We ran r2SCAN+rVV10 on a sheet of HfZrV2S8 (remark: doubtful: it includes the strain energy of another functional's geometry) and found that its mixing energy relative to isostructural HfVS4 and ZrVS4 sheets is 0.178 meV per atom.